Simulation summary

At the HSE06 hybrid DFT level, the (101) face of Co2NiAl3 intermetallic [P4/mmm, no. 123] (thickness t = 10.7 Å) shows an electron work function of 3.89 eV. At the DFT-LDA level, the (010) surface of IrNi5Zn6 [Cmmm] (18.3 Å film) shows a density of electronic states g(E) within roughly 0.2 eV on either side of the Fermi level of 0.418 states/eV per atom. In experiments on Ga (Cmce), the mean surface energy is 0.77 J/m² (293 K). At the DFT (PBEsol) level, Ga(110) [Cmcm, no. 63] (thickness t = 7.9 Å) shows a surface energy γ of 0.51 J m-2. At the DD-RSH-CAM level, an Y(i)× center in rubidium yttrium indium chloride RbYIn2Cl6 [R3, no. 146] (30 atoms per supercell) shows a calculated maximum gap around the Fermi energy of 2.115 eV, a calculated electronic gap between occupied and empty levels of 1.950 eV, a cell spin magnetic moment of 1 μB and a largest atomic spin magnetic moment of 0.260 μB. According to HSE06 hybrid DFT, a W(Cu) center in chalcostibite CuSbS2 (1 out of 8) (remark: doubtful: the k-points may have missed a band edge, or a crossing of bands) has a calculated electronic gap between occupied and empty levels of 0.192 eV. At the DFT (PBEsol) level, an isolated sheet of manganese sulfide MnS2 shows a VBM depth below vacuum of 5.74 eV. At the DFT-LDA level, the (010) surface of Ag2AsSe3 [Imm2] (12.0 Å film) (remark: doubtful: it includes the strain energy of another functional's geometry) shows a surface energy γ of 0.36 J m-2. According to mBEEF, Sc4Ir3 [R-3m] (remark: doubtful: it includes the strain energy of another functional's geometry) has a heat of formation of -0.91 eV atom⁻¹. At the r2SCAN meta-GGA level, a Hf(P)× center in hafnium palladium phosphide HfPd2P2 [P-3m1, no. 164] (30 atoms per supercell) shows an average outward breathing displacement of the defect's nearest neighbours of 0.164 Å and a maximum host-atom displacement of 0.487 Å. According to HSE06 hybrid DFT, Pt substituting for Ca in K2NiF4-type Ca2SiO4 [I4/mmm] (1 in 10) has a calculated electronic gap between occupied and empty levels of 2.569 eV, a cell spin magnetic moment of 2 μB and a largest atomic spin magnetic moment of 1.411 μB. When CdO (Fm-3m) is measured, the optical gap is 2.5 eV (direct). At the HSE06 hybrid DFT level, the cadmium oxide CdO [R3m, no. 160] shows a calculated maximum gap around the Fermi energy of 1.070 eV and a calculated electronic gap between occupied and empty levels of 1.070 eV. At the r2SCAN meta-GGA level, the (100) face of rubidium silver gold hydride Rb2AgAuH6 [I4/mmm, no. 139] (thickness t = 5.8 Å) shows a surface energy γ of 0.19 J m-2. In experiments on undoped MgO (rock-salt, Fm-3m), the band gap is 7.8 eV (approximate). At the DD-r²SCANH level, Ga substituting for Mg in MgO [Fm-3m] (6.25% Ga) shows a calculated maximum gap around the Fermi energy of 4.665 eV and a calculated electronic gap between occupied and empty levels of 2.003 eV. At the DFT (PBEsol) level, an Y(In)× center (site 2 of 2) in cesium yttrium indium chloride CsYIn2Cl6 [R3, no. 146] (30 atoms per supercell) shows a cell spin magnetic moment of 2.001 μB and a largest atomic spin magnetic moment of 0.441 μB. According to DFT (PBEsol), Cd2Zn3Hg3S2Te6 [C2] has a formation energy referenced to the Pmm2 phases of CdHg3STe3 and CdZn3STe3 of 2.273 meV/atom. According to r²SCAN+SOC, Ca4Ag3PdZn2 intermetallic [C2, no. 5] (remark: doubtful: it includes the strain energy of another functional's geometry) has a heat of formation of -0.39 eV atom⁻¹. At the DFT (PBEsol) level, a (110) film of MnFe2PdNi2 (about 7 Å thick, with Pt for the outermost Mn) shows a density of electronic states g(E) within roughly 0.2 eV on either side of the Fermi level of 0.990 states/eV per atom, a spin polarization ratio near the Fermi energy of -53.51 % and a largest atomic spin magnetic moment of 3.530 μB. At the vdW-DF-cx level, the barium magnesium silver germanide BaMg2AgGe [I4mm, no. 107] shows a density of electronic states g(E) within roughly 0.4 eV on either side of the Fermi level of 0.445 states/eV per atom. At the PBEsol+DMFT level, Ge substituting for Si in Ir2Ni4GaSi [P-4m2] (1 in 4) shows a largest screened d-shell local moment in the paramagnetic phase of 0.270 μB and a largest instantaneous d-shell magnetic moment of 1.045 μB. According to rigid-ion Morse (force field), the (100) surface of Mg3ZnO4 [P4/nmm] (4.5 Å film) has a surface energy γ of 2.03 J m-2. According to HSEsol, ScPt2Zn intermetallic [P4/mmm, no. 123] has a calculated electronic band gap of 0.00 eV. According to HSE06 hybrid DFT, the tantalum vanadium oxide Ta2VO6 [C2/m, no. 12] has a unit-cell parameter a of 9.886 Å, a length of lattice vector b of 3.746 Å, a lattice constant c of 6.830 Å, a mass per unit volume of 7.460 g/cc, an average nearest-neighbour interatomic distance of 1.894 Å and an angle between the a and c axes of the conventional cell of 116.4 degrees. At the MACE-MPA-0 (machine-learned potential) level, a v(Ni)× center (8-fold site) in titanium nickel silicide TiNi3Si4 [Pmc21, no. 26] (32-atom supercell, referenced to the pure elements) shows a formation energy of 1.85 eV. According to r2SCAN meta-GGA, a H(i)× center in zirconium germanide Zr5Ge4 [P63/mcm, no. 193] (36-atom supercell, Zr-rich conditions) has a formation energy of 0.01 eV.